Simulation summary

With PBE0, we obtain for BAlSb2 (P-4m2) (+2.4% uniaxial strain along [110]) (remark: doubtful: the step to a band edge, which was taken from another method's bands, may not hold here) a calculated band gap of 0.00 eV. Calculations on Nb6BiSb (Pm-3) (under +4.5% shear between [001] and [110]) with PBEsol yield a calculated band gap of 0.00 eV.